DFT results

| Crystal | Space group | System | Theory | Remark | Result |
|---|---|---|---|---|---|
| Mg2PbSe4Sn | Pmm2 | neutral vacant selenium site (site 2 of 4), 32-atom cell | HSE06 | - | average outward breathing displacement of the defect's nearest neighbours -0.052 Å; largest atomic shift in the host crystal 0.398 Å |
| AgBi4La2Rh | P-4m2 | neutral antisite lanthanum on the silver sublattice, 32-atom cell | r2SCAN | doubtful: the cell's symmetry or starting geometry may have kept it from a lower structure | average outward breathing displacement of the defect's nearest neighbours 0.266 Å; largest atomic shift in the host crystal 0.294 Å |
| half-Heusler GePdTi | - | neutral antisite germanium on the titanium sublattice, 24-atom cell | r2SCAN | - | average outward breathing displacement of the defect's nearest neighbours -0.015 Å; largest atomic shift in the host crystal 0.043 Å |
| GeIn3O6 | Cmc21 | neutral antisite germanium on the indium sublattice (5-fold site), 40-atom cell | r2SCAN | - | average outward breathing displacement of the defect's nearest neighbours 0.062 Å; largest atomic shift in the host crystal 0.259 Å |
| VRh7 | Fm-3m | neutral V vacancy, 32-atom cell | r2SCAN | - | average outward breathing displacement of the defect's nearest neighbours 0.027 Å; largest atomic shift in the host crystal 0.027 Å |
| AuGa4La2Pd3 | P-4m2 | neutral vacant gallium site (site 2 of 3), 30-atom cell | r2SCAN | - | average outward breathing displacement of the defect's nearest neighbours -0.099 Å; largest atomic shift in the host crystal 0.150 Å |
| MoTe8TiW2 | Pmm2 | neutral antisite tellurium on the tungsten sublattice (site 1 of 2), 24-atom cell | r2SCAN+rVV10 | - | average outward breathing displacement of the defect's nearest neighbours 0.306 Å; largest atomic shift in the host crystal 0.695 Å |
| Mg3Pt2Au | P4/mmm | neutral Pt vacancy, 54-atom cell | r2SCAN | - | average outward breathing displacement of the defect's nearest neighbours -0.018 Å; largest atomic shift in the host crystal 0.065 Å |
| AlFeLa2O6 | I4/m | neutral vacant iron site, 40-atom cell | PBEsol | not the ground state | average outward breathing displacement of the defect's nearest neighbours 0.115 Å; largest atomic shift in the host crystal 0.173 Å |
| HgSTe3Zn3 | Amm2 | neutral antisite zinc on the mercury sublattice, 32-atom cell | HSE06 | - | average outward breathing displacement of the defect's nearest neighbours -0.154 Å; largest atomic shift in the host crystal 0.168 Å |
| Ba2AgCu | P-1 | neutral Ba vacancy (7-fold site), 32-atom cell | r2SCAN | - | average outward breathing displacement of the defect's nearest neighbours 0.090 Å; largest atomic shift in the host crystal 0.277 Å |
| Mg4Zn3 | R-3 | neutral Zn vacancy, 28-atom cell | r2SCAN | doubtful: the result may have an error that comes from the set-up or the analysis | average outward breathing displacement of the defect's nearest neighbours -0.027 Å |
| NbO8Ti3 | Cm | neutral vacant oxygen site (site 6 of 8), 36-atom cell | r2SCAN | - | average outward breathing displacement of the defect's nearest neighbours 0.188 Å; largest atomic shift in the host crystal 0.291 Å |
| MoN6Ta2W3 | P3m1 | neutral vacant nitrogen site (next to 4 W), 48-atom cell | r2SCAN | - | average outward breathing displacement of the defect's nearest neighbours -0.157 Å; largest atomic shift in the host crystal 0.174 Å |
| CaPt4Si2 | P42/mnm | neutral antisite platinum on the silicon sublattice, 28-atom cell | r2SCAN | - | average outward breathing displacement of the defect's nearest neighbours 0.164 Å; largest atomic shift in the host crystal 0.227 Å |
| willemite-II N4Si3 | - | neutral vacant silicon site, 28-atom cell | r2SCAN | - | average outward breathing displacement of the defect's nearest neighbours 0.132 Å; largest atomic shift in the host crystal 0.152 Å |
| AuBiCuIn | P3m1 | neutral vacant copper site, 36-atom cell | r2SCAN | - | average outward breathing displacement of the defect's nearest neighbours -0.058 Å; largest atomic shift in the host crystal 0.136 Å |
| Al2C4Ta5W | P-3m1 | neutral antisite tantalum on the aluminum sublattice, 48-atom cell | r2SCAN | - | average outward breathing displacement of the defect's nearest neighbours 0.023 Å; largest atomic shift in the host crystal 0.137 Å |
| Sr2MnGe2O7 | P-421m | neutral O vacancy (site 3 of 3), 48-atom cell | HSE06 | - | average outward breathing displacement of the defect's nearest neighbours -0.260 Å; largest atomic shift in the host crystal 0.332 Å |
| Rb2Zn3S4 | Ibam | neutral S vacancy, 36-atom cell | r2SCAN | - | average outward breathing displacement of the defect's nearest neighbours -0.276 Å; largest atomic shift in the host crystal 0.470 Å |
| HfS6TaZr | P312 | neutral vacant sulfur site, 27-atom cell | r2SCAN+D3(BJ) | - | average outward breathing displacement of the defect's nearest neighbours 0.364 Å; largest atomic shift in the host crystal 0.416 Å |
| Ti4MoSi3 | Cmmm | neutral Ti vacancy, 32-atom cell | r2SCAN | - | average outward breathing displacement of the defect's nearest neighbours -0.036 Å; largest atomic shift in the host crystal 0.258 Å |
| ordered Sc5Sb1.5As1.5 | P-62m | neutral antisite scandium on the arsenic sublattice, 32-atom cell | r2SCAN | - | average outward breathing displacement of the defect's nearest neighbours 0.034 Å; largest atomic shift in the host crystal 0.247 Å |
| MgScPt4Si2 | Amm2 | neutral Sc-on-Pt antisite (site 1 of 2), 24-atom cell | r2SCAN | - | average outward breathing displacement of the defect's nearest neighbours 0.167 Å; largest atomic shift in the host crystal 0.246 Å |